Calculated properties

Calculations on a (010)-oriented C8H12MnN10O2 surface (Cc) (terminated by H over H, 2 H, C2N (out of C2ON3), N, H, C, CN, H, ON2 (out of C2ON3) and H) with r2SCAN+rVV10 yield an E_CBM − ESS (lowest unoccupied surface state) of 0.12 eV and a mean in-plane tensile surface stress of 0.2 N/m.
Calculations on GaPtY (Pnma) with r2SCAN yield a calculated band gap with SOC of 0.00 eV.
Calculations on the (11-20) surface of CdCN2 (R-3m) (ending in CdCN2 over CdCN2, from the bulk band edges) with HSE06 yield an E_vac − E_CBM of 1.90 eV.
Calculations on Mg4Al (Immm) with r2SCAN yield a formation energy from the elements of 0.03 eV atom⁻¹.
Calculations on Co on Nd's site in TlNdS2 (R-3m) with r2SCAN+rVV10 with HSE06 band edges (remark: further charges may be stable) yield a zero-phonon transition energy for electron capture by the q = -1 defect of 1.18 eV, a dFC (electron capture, initial charge state -1) of 0.84 eV, an avg. phonon energy (e⁻ capture at q = -1) of 10 meV, a lower bound on the Huang–Rhys factor S for electron capture in charge state -1 of 80.4 and a classical energy barrier to non-radiative electron capture by the defect in charge state -1 of 0.04 eV.
With r2SCAN+rVV10 with HSE06 band edges, we obtain for Cl on the Se site in Se5Te (C2) (4c lattice site at (0.11, 0.62, 0.82) in reduced coordinates) a no. of unpaired electrons for defect charge +1 of 0.00, a no. of unpaired electrons for defect charge 0 of 1 and a no. of unpaired electrons for defect charge -1 of 0.00.
Calculations on a Cd-on-Te antisite defect in CdMgTe2 (P-4m2) (at the defect's most favorable μ limit) with r2SCAN+rVV10 with HSE06 band edges (remark: further charges may be stable) yield a ΔHf (EF = E_VBM + Eg/2) of 2.60 eV.
Calculations on the (110) surface of YNi4Si (Cmmm) (ending in YNi over Ni) with r2SCAN yield an electron work function of 3.48 eV.